At the r2SCAN level, an O atom (bonded to 1 In and 2 Ga at 1.85 to 2.11 Å) in InGaZnO4 (amorphous, quench rate = 270 K/ps) (pristine, quenched model 8) (remark: such values missed their lab check; a learned potential made the glass) shows a C_Q(¹⁷O) of 5.30 MHz and a ηQ of 0.12. At the binary-encounter-Bethe (BEB) theory on Hartree-Fock orbitals with an ωB97M-V threshold level, gaseous GaMe(dmae) (name: (2-dimethylaminoethoxo)(methyl)gallium) (remark: not checked against measurements) shows an ionization rate constant Kiz for Maxwellian electrons at Te = 2 eV of 1e-15 m³/s, an ionization rate constant Kiz for Maxwellian electrons at Te = 3 eV of 5.2e-15 m³/s, an ionization rate constant Kiz for Maxwellian electrons at Te = 5 eV of 2.7e-14 m³/s and an ionization rate constant Kiz for Maxwellian electrons at Te = 10 eV of 1.3e-13 m³/s. According to r2SCAN+rVV10, the band of the antisymmetric Hf-O stretch of O bonded to three Hf (mixed with the skeletal bend at Hf bonded to seven O; one mode per cell) at the reacting site after the step HfCl4 → HfCl3* + Cl* on adsorbate-free (-111) face of monoclinic-phase HfO2 (1.3 nm² per periodic cell) (remark: not checked against measurements; the product may have lower forms) has an infrared band strength per cell for out-of-plane polarisation of 84 km/mol. According to r2SCAN+rVV10, calcium-doped Hf0.5Zr0.5O2, monoclinic P21/c polymorph, 3.12% cation-site substitution, 1.56% of O sites vacant as compensation (0% biaxial strain relative to the polar phase's (001) plane, lowest-energy orientation for this phase, one Zr16Hf15CaO63 SQS cell) (remark: not checked against measurements) has an energy above the polar Pca2_1 film of -26.5 meV per formula unit.